With PBEsol, we obtain for Ga4Cu8Mn2TiHf (#139) an electronic DOS in a window of about ±0.4 eV centered on the Fermi energy of 0.364 states/eV per atom, a spin polarization near the Fermi level of 6.86 %, a largest local magnetic moment (spin contribution) of 3.500 μ_B and a ΔH_mix relative to TiMnCu4Ga2 (P4/mmm) and HfMnCu4Ga2 (P4/mmm) of 1.886 meV/atom. With rMS-RPBEl, we obtain for TiRu2Ni2Al3 (Cm) an electronic DOS in a window of about ±0.4 eV centered on the Fermi energy of 0.436 states/eV per atom. Calculations on 4Hc-tantalum(IV) selenide with rev-vdW-DF2 yield an electronic DOS in a window of about ±0.4 eV centered on the Fermi energy of 0.669 states/eV per atom. Calculations on a neutral Sc vacancy (site 3 of 3) in YSc3Cu4 (P4/mmm) (32-atom cell) with r2SCAN+SOC yield an electronic DOS in a window of about ±0.4 eV centered on the Fermi energy of 0.753 states/eV per atom. Calculations on carbon incorporated on the phosphorus sublattice (CP) in CuPS (#62) (1 of 8 replaced) with MS1 yield an electronic DOS in a window of about ±0.4 eV centered on the Fermi energy of 0.219 states/eV per atom. Calculations on hafnium incorporated on the zirconium sublattice (HfZr) in Cu2Au3Zr3 (#189) (1 of 9 replaced) with PBEsol yield an electronic DOS in a window of about ±0.4 eV centered on the Fermi energy of 0.882 states/eV per atom. Calculations on a neutral molybdenum vacancy (VMo) in AlMoTiC (#186) (32 atoms per supercell) with HSE03 yield an electronic DOS in a window of about ±0.4 eV centered on the Fermi energy of 0.366 states/eV per atom. With PBEsol, we obtain for zirconium incorporated on the niobium sublattice (ZrNb) in Nb4LaLi3O12 (#204) (1 of 8 replaced) an electronic DOS in a window of about ±0.4 eV centered on the Fermi energy of 0.178 states/eV per atom. Calculations on gold incorporated on the magnesium sublattice (Au(Mg)) (4-fold site) in V2MgO4 (#160) (1 of 4 replaced) with r2SCAN yield an electronic DOS in a window of about ±0.4 eV centered on the Fermi energy of 0.353 states/eV per atom, a spin polarization near the Fermi level of 99.99 %, a total magnetic moment per cell of 15 μ_B and a largest local magnetic moment (spin contribution) of 1.671 μ_B. With r2SCAN, we obtain for a neutral aluminum vacancy (Vac(Al)) (site 1 of 2) in Al3Fe4V (#123) (32 atoms per supercell) (remark: doubtful) an electronic DOS in a window of about ±0.4 eV centered on the Fermi energy of 0.617 states/eV per atom, a spin polarization near the Fermi level of -37.65 %, a total magnetic moment per cell of 13.3 μ_B and a largest local magnetic moment (spin contribution) of 2.118 μ_B. Calculations on selenium incorporated on the chlorine sublattice (SeCl) in Ga4La3Cl (#140) (1 of 4 replaced) with HSE06 yield an electronic DOS in a window of about ±0.4 eV centered on the Fermi energy of 0.259 states/eV per atom. Calculations on AgAu2Sr5 (#69) with PBEsol yield an electronic DOS in a window of about ±0.4 eV centered on the Fermi energy of 0.641 states/eV per atom.